Simulation summary

transition-state theory on rev-vdW-DF2//r2SCAN+rVV10 run on methylated amorphous SiO2 with 2.8 Si-CH3/nm² and 1.4 OH/nm² (model of SiOCH), reaction O-H* + HfCl4 → O-HfCl3* + HCl, 1.45 nm² supercell, gas pressure 10 Pa (remark: this method missed its lab check on sticking probabilities; one patch of a glass that a learned potential made; the slab may have a lower form) finished: log10(net TOF / s⁻¹) at 150 °C, without competing reactions = 2.7, log10(net TOF / s⁻¹) at 250 °C, without competing reactions = 2.1, log10(net TOF / s⁻¹) at 350 °C, without competing reactions = 1.7, log10(net TOF / s⁻¹) at 450 °C, without competing reactions = 1.4
transition-state theory on rev-vdW-DF2//r2SCAN+rVV10 run on bare Ru(0001), reaction HfI4 → HfI4* (between the inhibitors) at a full inhibitor layer of bis(dimethylamino)dimethylsilane (bound by SiMe2(NMe2)2 → SiC6H17N2* + ½ H2; 1.9 per nm²), 1.57 nm² cell, gas at 10 Pa (remark: not checked against measurements; from a constrained structure, not a true saddle; the inhibitors move aside, over an unknown barrier; the top may be a constrained point on the way into the layer; with estimated vibrations) finished: log10(net TOF / s⁻¹) at 150 °C, without competing reactions = -7.0, log10(net TOF / s⁻¹) at 250 °C, without competing reactions = -5.9, log10(net TOF / s⁻¹) at 350 °C, without competing reactions = -5.2
transition-state theory on ωB97M-V//r2SCAN+rVV10 run on a-HfO2 (6.7 OH/nm²), reaction O-H* + Hf(OtBu)4 → O-Hf(OtBu)3* + tBuOH (Hf(OtBu)4 = tetrakis(tert-butoxo)hafnium) at a full inhibitor layer of trimethoxy(propyl)silane (bound by Si(nPr)(OMe)3 + H* → SiC5H13O2* + CH4O; 2.5 per nm²), 1.19 nm² supercell, gas pressure 10 Pa (remark: not checked against measurements; crowded by its periodic images; from a constrained structure, not a true saddle; one patch of a glass that a learned potential made; the final products' energy is unknown; with estimated vibrations) finished: log10(net TOF / s⁻¹) at 150 °C, without competing reactions = -45.8, log10(net TOF / s⁻¹) at 250 °C, without competing reactions = -38.6, log10(net TOF / s⁻¹) at 350 °C, without competing reactions = -33.8
transition-state theory on HSE06-D3(BJ)//r2SCAN+rVV10 run on amorphous MoO3 with 4.1 OH per nm² (a model of molybdenum's native oxide), reaction O-H* + Ru(EtCp)(NC4H4) → O-Ru(EtCp)* + pyrrole (Ru(EtCp)(NC4H4) = (ethylcyclopentadienyl)(pyrrolyl)ruthenium), 1.46 nm² cell, gas at 10 Pa (remark: r2SCAN+rVV10 missed its lab check on sticking probabilities; an upper limit; from a constrained structure, not a true saddle; one patch of a glass that a learned potential made; with estimated vibrations) finished: log10(net TOF / s⁻¹) at 150 °C, without competing reactions = -0.3, log10(net TOF / s⁻¹) at 250 °C, without competing reactions = 0.1, log10(net TOF / s⁻¹) at 350 °C, without competing reactions = -0.2, log10(net TOF / s⁻¹) at 450 °C, without competing reactions = -0.3
transition-state theory on r2SCAN+rVV10 run on amorphous Al2O3 with 7.2 OH per nm², reaction Mo(cht)(CO)3 → Mo(cht)(CO)2* + CO (Mo(cht)(CO)3 = tricarbonyl(cycloheptatriene)molybdenum) at a full inhibitor layer of bis(dimethylamino)dimethylsilane (bound by SiMe2(NMe2)2 + H* → SiC4H12N* + C2H7N; 1.8 per nm²), 1.11 nm² cell, gas at 10 Pa (remark: not checked against measurements; from a constrained structure, not a true saddle; one patch of a glass that a learned potential made; the constraint may raise the top; the slab has a lower form; with estimated vibrations) finished: log10(net TOF / s⁻¹) at 150 °C, without competing reactions = -23.1, log10(net TOF / s⁻¹) at 250 °C, without competing reactions = -19.1, log10(net TOF / s⁻¹) at 350 °C, without competing reactions = -16.4
transition-state theory on optB88-vdW//r2SCAN+rVV10 run on amorphous WO3 with 4.1 OH/nm² (model of the native oxide on W), reaction Ru(tmm)(CO)3 → Ru(tmm)(CO)2* + CO (Ru(tmm)(CO)3 = tricarbonyl(trimethylenemethane)ruthenium) at a full inhibitor layer of butylphosphonic acid (bound by BuPO3H2 + OH* → PC4H10O3* + H2O; 1.4 per nm²), less one molecule per cell,, 1.46 nm² supercell, gas pressure 10 Pa (remark: not checked against measurements; an unconfirmed saddle; one patch of a glass that a learned potential made; with estimated vibrations) finished: log10(net TOF / s⁻¹) at 150 °C, without competing reactions = -8.5, log10(net TOF / s⁻¹) at 250 °C, without competing reactions = -7.0, log10(net TOF / s⁻¹) at 350 °C, without competing reactions = -6.0
transition-state theory on optB88-vdW//r2SCAN+rVV10 run on clean (110) facet of Mo, reaction Hf(NMe2)4 → Hf(NMe2)3* + NMe2* (Hf(NMe2)4 = tetrakis(dimethylamido)hafnium) at a full inhibitor layer of acetic acid (bound by AcOH → C2H3O* + O* + ½ H2; 3.9 per nm²), 1.54 nm² supercell, gas pressure 10 Pa (remark: not checked against measurements; an unconfirmed saddle; the product can fall back, so it assumes a further step that takes 1 s; with estimated vibrations) finished: log10(net TOF / s⁻¹) at 150 °C, without competing reactions = -2.6, log10(net TOF / s⁻¹) at 250 °C, without competing reactions = -3.4, log10(net TOF / s⁻¹) at 350 °C, without competing reactions = -5.5
transition-state theory on optB88-vdW//r2SCAN+rVV10 run on clean (110) facet of W, reaction [C5H7O2]* + WCl5 → Cl* + [C5H7O2]WCl4* at a full inhibitor layer of acetylacetone (enol) (bound by Hacac → C5H7O2* + ½ H2; 2.7 per nm²), 1.48 nm² supercell, gas pressure 10 Pa (remark: not checked against measurements; from a constrained structure, not a true saddle; the adsorbed precursor is ionized, so this holds only at about one per cell; the product can fall back, so it assumes a further step that takes 1 s; the top may be a constrained point on the way into the layer; with estimated vibrations) finished: log10(net TOF / s⁻¹) at 250 °C, without competing reactions = -7.7, log10(net TOF / s⁻¹) at 400 °C, without competing reactions = -9.1, log10(net TOF / s⁻¹) at 550 °C, without competing reactions = -9.9
transition-state theory on rev-vdW-DF2//r2SCAN+rVV10 run on Si(100)-(2×1) with H-Si-Si-H surface dimers (one H per dimer atom), reaction Si-H* + SiH2I2 → Si-I* + SiH3I, 1.18 nm² supercell, gas pressure 10 Pa (remark: this method missed its lab check on sticking probabilities) finished: log10(net TOF / s⁻¹) at 150 °C, without competing reactions = -11.7, log10(net TOF / s⁻¹) at 250 °C, without competing reactions = -9.5, log10(net TOF / s⁻¹) at 350 °C, without competing reactions = -7.9, log10(net TOF / s⁻¹) at 450 °C, without competing reactions = -6.8
transition-state theory on rev-vdW-DF2//r2SCAN+rVV10 run on clean (111) facet of Cu, reaction [C4H9O3P]H* + Ru(EtCp)2 → [C4H9O3P]Ru(EtCp)* + EtCpH (Ru(EtCp)2 = bis(ethylcyclopentadienyl)ruthenium) at a full inhibitor layer of butylphosphonic acid (bound by BuPO3H2 → PC4H10O3* + ½ H2; 5.4 per nm²), 1.48 nm² supercell, gas pressure 10 Pa (remark: not checked against measurements; from a constrained structure, not a true saddle; the final products' energy is unknown; with estimated vibrations) finished: log10(net TOF / s⁻¹) at 150 °C, without competing reactions = -74.4, log10(net TOF / s⁻¹) at 250 °C, without competing reactions = -60.3, log10(net TOF / s⁻¹) at 350 °C, without competing reactions = -50.7
transition-state theory on optB88-vdW//r2SCAN+rVV10 run on a-TiO2 (4.1 OH/nm²), reaction [C2H3O2]* + Hf(NMe2)4 → NMe2* + [C2H3O2]Hf(NMe2)3* (Hf(NMe2)4 = tetrakis(dimethylamido)hafnium) at a full inhibitor layer of acetic acid (bound by AcOH + OH* → C2H3O2* + H2O; 4.1 per nm²), 1.46 nm² supercell, gas pressure 10 Pa (remark: not checked against measurements; a higher saddle may lie on the way; an unconfirmed saddle; in the adsorbed product the ligand only bridges to the surface; one patch of a glass that a learned potential made; the product can fall back, so it assumes a further step that takes 1 s; with estimated vibrations) finished: log10(net TOF / s⁻¹) at 150 °C, without competing reactions = -8.4, log10(net TOF / s⁻¹) at 250 °C, without competing reactions = -10.3, log10(net TOF / s⁻¹) at 350 °C, without competing reactions = -11.6
transition-state theory on optB88-vdW//r2SCAN+rVV10 run on a-Si3N4 with 4.3 NH2/nm² and 4.3 NH/nm², reaction N-H* + HfCp(NMe2)3 → N-Hf(C5H5)(NMe2)2* + HNMe2 (HfCp(NMe2)3 = (cyclopentadienyl)tris(dimethylamido)hafnium) at a full inhibitor layer of hexafluoroacetylacetone (enol) (bound by Hhfac + NH2* → C5HO2F6* + NH3; 1.7 per nm²), less one molecule per cell,, 1.16 nm² supercell, gas pressure 10 Pa (remark: not checked against measurements; its edge-sharing tetrahedra may be unusually reactive; one patch of a glass that a learned potential made; the slab has a lower form; with estimated vibrations) finished: log10(net TOF / s⁻¹) at 150 °C, without competing reactions = 3.1, log10(net TOF / s⁻¹) at 250 °C, without competing reactions = 2.2, log10(net TOF / s⁻¹) at 350 °C, without competing reactions = 1.2
transition-state theory on r2SCAN+rVV10 run on hydroxylated monoclinic ZrO2(-111) with 4.5 bridging OH nm⁻², reaction OH* + Hacac → acac* + H2O (Hacac = acetylacetone (enol)), 1.33 nm² supercell, gas pressure 10 Pa (remark: this method missed its lab check on sticking probabilities; an upper limit; no saddle was found; with estimated vibrations) finished: log10(net TOF / s⁻¹) at 150 °C, without competing reactions = 4.4, log10(net TOF / s⁻¹) at 250 °C, without competing reactions = 4.3, log10(net TOF / s⁻¹) at 350 °C, without competing reactions = 4.3, log10(net TOF / s⁻¹) at 450 °C, without competing reactions = 4.1
transition-state theory on rev-vdW-DF2//r2SCAN+rVV10 run on TiN(100) (clean surface), reaction [C4H9S]* + Ru(C6H6)(chd) → [C4H9S]Ru(C6H6)* + chd (Ru(C6H6)(chd) = (benzene)(1,3-cyclohexadiene)ruthenium) at a full inhibitor layer of butanethiol (bound by BuSH → C4H9S* + ½ H2; 5.6 per nm²), less one molecule per cell,, 1.78 nm² supercell, gas pressure 10 Pa (remark: not checked against measurements; a higher saddle may lie on the way; from a constrained structure, not a true saddle; the reference layer relaxed to a lower form; with estimated vibrations) finished: log10(net TOF / s⁻¹) at 150 °C, without competing reactions = -47.1, log10(net TOF / s⁻¹) at 250 °C, without competing reactions = -38.3, log10(net TOF / s⁻¹) at 350 °C, without competing reactions = -32.3
transition-state theory on optB88-vdW//r2SCAN+rVV10 run on hydroxylated wurtzite ZnO(0001), with 5.6 bridging OH per nm², reaction OH* + BuSH → SBu* + H2O (BuSH = butanethiol), 1.08 nm² cell, gas at 10 Pa (remark: r2SCAN+rVV10 missed its lab check on sticking probabilities; an upper limit; includes a rearrangement of the surface; no saddle was found; the polar slab has an unscreened field; with estimated vibrations) finished: log10(net TOF / s⁻¹) at 150 °C, without competing reactions = 4.4, log10(net TOF / s⁻¹) at 250 °C, without competing reactions = 4.4, log10(net TOF / s⁻¹) at 350 °C, without competing reactions = 4.3, log10(net TOF / s⁻¹) at 450 °C, without competing reactions = 4.3